| Formula | Symmetry | Case | Functional | Remark | Result |
|---|---|---|---|---|---|
| cubic Ti6PdBi intermetallic | Pm-3, No. 200 | Sb-on-Bi substitution, sublattice concentration 1/4 | DFT (PBEsol) | - | density of states within about 0.4 eV of the Fermi energy 1.121 states/eV per atom |
| tetragonal Sc2HfGa intermetallic | P4/mmm, No. 123 | (110) surface plane, 4.5 Å thin film | MS-PBEl | doubtful: it includes the strain energy of another functional's geometry | surface energy σ 1.25 J/m^2 |
| monoclinic Ga3AlN3P | Pm, No. 6 | Si-on-N substitution (site 1 of 3), sublattice concentration 1/12 | r²SCAN0 | doubtful | computed widest band gap in the vicinity of the Fermi level 1.360 eV; computed highest occupied to lowest unoccupied eigenvalue gap 1.360 eV |
| trigonal Rb2KTa3O9 (rubidium potassium tantalum oxide) | P3m1, No. 156 | - | DFT (PBEsol) | - | theoretical density 7.678 g/cc; average nearest-neighbor distance ⟨dNN⟩ 2.133 angstrom; unit-cell edge length a 5.676 angstrom; lattice parameter c 6.952 angstrom; average distance d_avg from Ta to the 3 nearest atoms 1.964 angstrom |
| LaScRu2O6 | R3 | - | DFT (r2SCAN) | - | theoretical density 6.534 g/cc; average nearest-neighbor distance ⟨dNN⟩ 2.080 angstrom; unit-cell edge length a 5.375 angstrom; lattice parameter c 14.69 angstrom; average distance d_avg from Ru to the 6 nearest atoms 2.080 angstrom |
| orthorhombic SrPtH4 (strontium platinum hydride) | Immm, No. 71 | (001) surface plane, 10.5 Å thin film | DFT (r2SCAN) | - | surface energy σ 0.28 J/m^2 |
| rhombohedral Y3Ni8Ag intermetallic | R3m, No. 160 | - | BEEF-vdW | - | density of states within about 0.4 eV of the Fermi energy 0.845 states/eV per atom |
| Pd5Au7 | C2/m | - | PET-OMat-S (machine-learned potential) | - | mean atomic volume 16.8 A^3/atom |
| Zr3PtNi2Zn3 | P-62m | (10-10) surface, 12.0 Å film | DFT (r2SCAN) | - | surface energy σ 2.18 J/m^2 |
| monoclinic B4NP2As | Cm, No. 8 | (010) surface plane, 4.6 Å thin film | DFT (r2SCAN) | - | E_vac − E_VBM 5.88 eV |
| rhombohedral Zr2AlN (zirconium aluminum nitride) | R-3m, No. 166 | neutral Al antisite on the Zr site, supercell size: 52 atoms | DFT (r2SCAN) | - | density of states within about 0.4 eV of the Fermi energy 0.372 states/eV per atom |
| tetragonal CrPt2Al intermetallic | P4/mmm, No. 123 | Ga-on-Al substitution, doped with 12.5% gallium | DFT (PBEsol) | - | density of states within about 0.4 eV of the Fermi energy 0.594 states/eV per atom; spin polarisation in the vicinity of the Fermi level 40.54 %; net μ_spin per cell 28.39 Bohr magnetons; largest local magnetic moment (spin contribution) 3.142 Bohr magnetons |
| HfZr3Ni2Ge2Si2 | Cm | - | BEEF-vdW | - | computed energy band gap 0.00 eV |
| orthorhombic ordered CaGa2Sn0.5Ge0.5 | Cmmm, No. 65 | - | OFR2 | doubtful: it includes the strain energy of another functional's geometry | mixing energy relative to CaGa2Sn and CaGa2Ge in the P4/mmm structure 5.323 meV/atom |
| trigonal Ta4MoSi3C8 | P3m1, No. 156 | B-on-C substitution (site 4 of 8), sublattice concentration 1/24 | DFT (r2SCAN) | - | ΔE_sub 0.31 eV |
| trigonal Ti3InS6 (titanium indium sulfide) | P-3m1, No. 164 | neutral S interstitial, supercell size: 30 atoms | hybrid DFT (HSE06) | doubtful: the cells may differ in a second way, such as a distortion that only some of them made, so their differences needn't come from the stated change | density of states within about 0.4 eV of the Fermi energy 0.257 states/eV per atom |